Calculated properties

Q: What does r²SCAN+rVV10 on rescaled rev-vdW-DF2 geometries give for Ge_Ta in TaSi2(10-12) (Si-terminated, site depth 3.3 Å) (remark: the same calculation in rev-vdW-DF2 missed its lab check on pure metals; metastable, as a structure with a displaced host atom lies lower)?
A: The E_f(Ge_Ta) with respect to solid Ge and Ta is 4.39 eV and the ΔE_seg (this site minus the equivalent site at 4.2 Å depth) is -0.41 eV.

Q: What does r²SCAN+rVV10 give for the reaction MoF6 → MoF4* + F* + F* on Mo(110) (clean surface) (1.12 nm² cell) (remark: not checked against measurements)?
A: The reaction energy with the products still adsorbed and the surface annealed, referenced to the separated reactants is -6.16 eV.